Calculated properties

According to DFT (r2SCAN), MnFe₃Al (P2₁/c) has a volume of 13 Å³/atom.
According to DFT (r2SCAN), Ti₂InC (P6₃/mmc) has a volume of 15 Å³/atom.